gold monoiodide (space group #138) was studied in HSE, where its calculated energy gap equals 2.37 eV.